First-principles data

formula; case; method; remark; result
amorphous In-Ga-Zn oxide (In:Ga:Zn = 1:2:1); "O atom (bonded to 1 In, 2 Ga and 1 Zn; 3.38 Å from the defect) at an O vacancy holding one H (charge -1; as H on metal; the missing O was bonded to 1 In and 2 Ga; nearest metals Ga at 1.9 Å, In at 2.5 Å, Ga at 2.7 Å, In at 3.0 Å and In at 3.6 Å)"; HSE06 on r2SCAN geometries; "such values missed their lab check; a learned potential made the glass; metals trap two of the electrons, and in HSE06 such forms are almost never as stable as charge +1; includes a lasting rearrangement of the glass"; ¹⁷O quadrupole coupling constant (C_Q) 1.17 MHz
gas-phase reaction Ti(OMe)4 + H2 → TiH(OMe)3 + MeOH; -; transition-state theory on r2SCAN-D4//PBE0-D3(BJ); "not checked against measurements; the saddle lies below the separated products"; "log10 of the reaction frequency per molecule (s⁻¹) in 100 Pa of co-reactant at 200 °C -10.6; log10 of the reaction frequency per molecule (s⁻¹) in 100 Pa of co-reactant at 300 °C -8.1; log10 of the reaction frequency per molecule (s⁻¹) in 100 Pa of co-reactant at 400 °C -6.2"
atomic Cl adsorbed on bare tetragonal W2N(001), of the β-Mo2N type; surface concentration 0.68E14 cm-2; r2SCAN+rVV10; the surface is metastable, as it has a lower form; "deformation energy of the surface 0.13 eV; E_int between the deformed adsorbate and surface -4.69 eV; change in nonlocal dispersion energy on adsorption -0.17 eV; ΔZPE of adsorption 0.03 eV; highest-frequency harmonic mode of the adsorbate 250 1/cm"
Al at the Σ5 (001) twist GB in fcc Rh; A = 0.72 nm² per solute; RPBE; only its sign in r2SCAN was checked against measurements; ΔW_sep per solute atom (Rice-Wang), solute at the most stable site of either fracture surface, negative for embrittlement 0.00 eV